Calculated properties

CdZnSiGeAs4 (I-4)
functional: DFT (PBEsol)
electron band mass: 0.04 m0

Sn$_{2}$Zr$_{3}$Se$_{8}$ (C2/m)
functional: r2SCAN meta-GGA
electron band mass: 0.40 m0

CsRbCd$_{2}$P$_{2}$ (C2/m)
functional: DFT (PBEsol)
remark: doubtful: the gap is so narrow that the bands may be inverted
electron band mass: 0.04 m0

CsHgFCl2 (P21/m)
functional: DFT (PBEsol)
electron band mass: 0.53 m0